First-principles data

compound  case  theory  remark  shortest interfacial O-Ti bond, adsorbate O to substrate Ti [angstrom]  largest change in C-O bond length on adsorption [angstrom]  largest change in C-H bond length on adsorption [angstrom]
EtOH adsorbed on bare anatase TiO2(001)  molecularly adsorbed at 0.78 per nm²  r²SCAN+rVV10  the real surface's reconstruction is left out; the surface is metastable, as it has a lower form; at best metastable, as a reacted form is lower in r2SCAN+rVV10; a bond of the surface opens  2.10  0.039  -0.013